Computed values

DFT-r2SCAN predicts that rubidium neptunium oxide (Rb6NpO6) (R-3) has a Np magnetic moment of 1.06 Bohr magnetons and an O magnetic moment of -0.05 Bohr magnetons.
r2SCAN+U predicts that magnesium nickel oxide (Mg4NiO5) (C2/m) has a Ni magnetic moment of 1.69 Bohr magnetons.